Q: What does PBE0 give for antimony(III) sulfide (Sb2S3) (space group Pnma) (+1.5% uniaxial strain along [010])?
A: The theoretical electronic band gap is 2.45 eV.
Experiment gives unstrained Sb2S3 (stibnite, Pnma) a band gap of 1.72 eV.